DFT results

Formula & Case & Theory & Remark & Core-level Ir 4f7/2 binding energy (from the Fermi level, calibrated to one measured line) [eV] & Core-level Ir 4f7/2 binding-energy shift (relative to the substrate's own line) [eV] & Initial-state part of the Ir 4f7/2 shift (relative to the substrate's own line) [eV] & Final-state (screening) part of the Ir 4f7/2 shift (relative to the substrate's own line) [eV] \\
\hline
pristine iridium (111) substrate & surface Ir atom (bonded to 9 Ir, and to N of the adsorbate; 0.1 Å above the adsorbate-free surface's top heavy atom; one of 2 alike) beside the adsorbed product of the step NH2* → NH* + H* (earlier: NH2 is adsorbed alone), 0.98 nm⁻² coverage & r²SCAN ΔSCF on r²SCAN+rVV10 geometries & the product may have lower forms & 60.62 & -0.19 & -0.24 & 0.05 \\